Au14SnSb (Amm2) was studied in r2SCAN, where its mean atoms-in-molecules (AIM) basin volume for Au equals 19.2 Å^3, its mean atoms-in-molecules (AIM) basin volume for Sn equals 19.2 Å^3 and its mean atoms-in-molecules (AIM) basin volume for Sb equals 21.2 Å^3.
Within r2SCAN+U, Np2BrF6 (C2/m) is found to have a mean atoms-in-molecules (AIM) basin volume for Np of 16.9 Å^3, a mean atoms-in-molecules (AIM) basin volume for Br of 32.0 Å^3 and a mean atoms-in-molecules (AIM) basin volume for F of 13.2 Å^3.
Within r2SCAN, potassium tetrafluorogallate (KGaF4) (Cmcm) is found to have a mean atoms-in-molecules (AIM) basin volume for K of 19.1 Å^3, a mean atoms-in-molecules (AIM) basin volume for Ga of 6.5 Å^3 and a mean atoms-in-molecules (AIM) basin volume for F of 14.9 Å^3.
Within r2SCAN, HfRuSn (Pnma) is found to have a mean atoms-in-molecules (AIM) basin volume for Hf of 15.0 Å^3, a mean atoms-in-molecules (AIM) basin volume for Ru of 21.0 Å^3 and a mean atoms-in-molecules (AIM) basin volume for Sn of 21.4 Å^3.
Within r2SCAN, Sc2Rh3Ir3B4 (P2/m) is found to have a mean atoms-in-molecules (AIM) basin volume for Sc of 11.4 Å^3, a mean atoms-in-molecules (AIM) basin volume for Rh of 16.0 Å^3, a mean atoms-in-molecules (AIM) basin volume for Ir of 18.0 Å^3 and a mean atoms-in-molecules (AIM) basin volume for B of 6.8 Å^3.
Li2MgGeBr6 (R3) was studied in r2SCAN+rVV10, where its mean atoms-in-molecules (AIM) basin volume for Li equals 3.9 Å^3, its mean atoms-in-molecules (AIM) basin volume for Mg equals 6.0 Å^3, its mean atoms-in-molecules (AIM) basin volume for Ge equals 17.6 Å^3 and its mean atoms-in-molecules (AIM) basin volume for Br equals 36.0 Å^3.
Within r2SCAN, HfIr2Au (P4/mmm) is found to have a mean atoms-in-molecules (AIM) basin volume for Hf of 11.3 Å^3, a mean atoms-in-molecules (AIM) basin volume for Ir of 17.8 Å^3 and a mean atoms-in-molecules (AIM) basin volume for Au of 17.1 Å^3.
Ba2CuPtO6 (P-3m1) was studied in r2SCAN+U, where its mean atoms-in-molecules (AIM) basin volume for Ba equals 23.3 Å^3, its mean atoms-in-molecules (AIM) basin volume for Cu equals 7.6 Å^3, its mean atoms-in-molecules (AIM) basin volume for Pt equals 11.5 Å^3 and its mean atoms-in-molecules (AIM) basin volume for O equals 13.0 Å^3.
Within r2SCAN, TaWGe (P-62m) is found to have a mean atoms-in-molecules (AIM) basin volume for Ta of 14.4 Å^3, a mean atoms-in-molecules (AIM) basin volume for W of 17.3 Å^3 and a mean atoms-in-molecules (AIM) basin volume for Ge of 16.0 Å^3.
HgWCl6 (C2/m) was studied in r2SCAN+U+rVV10, where its mean atoms-in-molecules (AIM) basin volume for Hg equals 22.5 Å^3, its mean atoms-in-molecules (AIM) basin volume for W equals 12.6 Å^3 and its mean atoms-in-molecules (AIM) basin volume for Cl equals 28.9 Å^3.
PbAl12O19 (P63/mmc) was studied in r2SCAN, where its mean atoms-in-molecules (AIM) basin volume for Pb equals 18.4 Å^3, its mean atoms-in-molecules (AIM) basin volume for Al equals 3.3 Å^3 and its mean atoms-in-molecules (AIM) basin volume for O equals 12.5 Å^3.
LiGdUF8 (I-4) was studied in r2SCAN+U, where its mean atoms-in-molecules (AIM) basin volume for Li equals 3.2 Å^3, its mean atoms-in-molecules (AIM) basin volume for Gd equals 13.8 Å^3, its mean atoms-in-molecules (AIM) basin volume for U equals 15.7 Å^3 and its mean atoms-in-molecules (AIM) basin volume for F equals 15.3 Å^3.
Within r2SCAN, potassium carbonate (K2CO3) (P63/mmc) is found to have a mean atoms-in-molecules (AIM) basin volume for K of 20.0 Å^3, a mean atoms-in-molecules (AIM) basin volume for C of 3.5 Å^3 and a mean atoms-in-molecules (AIM) basin volume for O of 18.0 Å^3.
Nb2Si (Pnma) was studied in r2SCAN, where its mean atoms-in-molecules (AIM) basin volume for Nb equals 15.7 Å^3 and its mean atoms-in-molecules (AIM) basin volume for Si equals 18.2 Å^3.
Within r2SCAN, Ac2AlN3 (Cmce) is found to have a mean atoms-in-molecules (AIM) basin volume for Al of 3.8 Å^3, a mean atoms-in-molecules (AIM) basin volume for Ac of 22.6 Å^3 and a mean atoms-in-molecules (AIM) basin volume for N of 17.6 Å^3.
Within r2SCAN+rVV10, C17H11Cl6NO4 (P-1) is found to have a mean atoms-in-molecules (AIM) basin volume for C of 8.0 Å^3, a mean atoms-in-molecules (AIM) basin volume for H of 6.4 Å^3, a mean atoms-in-molecules (AIM) basin volume for O of 15.8 Å^3, a mean atoms-in-molecules (AIM) basin volume for N of 11.2 Å^3 and a mean atoms-in-molecules (AIM) basin volume for Cl of 29.7 Å^3.